Computed values

BrCo2P (P-6m2, no. 187) (-0.5% biaxial strain in the (0001) plane) was studied in PBEsol, where its mean magnitude of the group velocity on the Fermi surface equals 2.117 10⁵ m/s, its E_strain equals 0.523 meV atom⁻¹ and its mean in-plane stress (negative in compression) equals -1.304 GPa.
Within r2SCAN, AlBaSi (P-6m2, no. 187) is found to have a single-crystal elastic constant C13 of 21.64 GPa, a single-crystal elastic constant C33 of 81.20 GPa, a single-crystal elastic constant C44 of 37.63 GPa, a ν_VRH of 0.189, a longitudinal acoustic velocity (polycrystalline average) of 5.253 km/s and a transverse sound velocity vt of the polycrystalline aggregate of 3.253 km/s.